## Br₃LiPb (#11), Na_Li defect, 1 in every 6 substituted
r2SCAN results
substitution energy: 0.1 eV

## AuLaSb (#194), As_Sb defect, 1 in every 12 substituted
vdW-DF2 results
remark: doubtful: it includes the strain energy of another functional's geometry
substitution energy: -0.1 eV

## T′-CuLa₂O₄ (#139), Mg_Cu defect, 1 in every 5 substituted
MACE-MPA-0 (machine-learned potential) results
substitution energy: -3.2 eV

## ordered Sn₀.₅Ge₀.₅Te (#5), Sb_Sn defect (site 2 of 3), 1 in every 9 substituted
PBEsol results
remark: doubtful
substitution energy: 0.8 eV

## RuSi₂Ta₂ (#12), As_Si defect, 1 in every 12 substituted
r2SCAN results
substitution energy: 1.2 eV

## Au₃InPd (#15), Cd_In defect, 1 in every 6 substituted
SevenNet-l3i5 (machine-learned potential) results
substitution energy: 0.1 eV

## AsGa₇P₆ (#8), Se_P defect (site 1 of 6), 1 in every 12 substituted
r²SCAN+D4 results
remark: doubtful: it includes the strain energy of another functional's geometry
substitution energy: 0.9 eV

## ordered Cd₀.₂₅Hg₀.₇₅S₀.₂₅Te₀.₇₅ (#38), Cl_S defect, 1 in every 4 substituted
LDA results
substitution energy: -0.1 eV

## rhombohedral BiAlO3 (R3c), Ga substituting for Bi, 1 in 8
LAK results
remark: doubtful: it includes the strain energy of another functional's geometry
substitution energy: 0.0 eV

## P₄RuSi₄ (#1), As_P defect (site 4 of 4), 1 in every 24 substituted
PET-MAD-S 1.6 (machine-learned potential) results
substitution energy: 0.5 eV

## CTiZr₂ (#187), P_C defect, 1 in every 8 substituted
r²SCAN+SOC results
remark: doubtful: it includes the strain energy of another functional's geometry
substitution energy: 0.2 eV

## ordered KCaP₀.₅As₀.₅ (#99), S_As defect, 1 in every 4 substituted
PET-OMat-S+D3(BJ) (machine-learned potential) results
substitution energy: -1.3 eV

## MoN (P3m1), Bi substituting for Mo, 1 in 18
r²SCAN+SOC results
remark: doubtful: it includes the strain energy of another functional's geometry
substitution energy: 5.3 eV

## V7Ge (Pm-3), Sn substituting for Ge, 1 in 4
PET-OMat-S (machine-learned potential) results
substitution energy: 1.2 eV

## hcp Ni, Fe_Ni defect, 1 in every 36 substituted
r2SCAN results
substitution energy: -0.6 eV

## orthorhombic B₂Ru, Li_Ru defect, 1 in every 8 substituted
r²SCAN+D3(BJ) results
substitution energy: 2.2 eV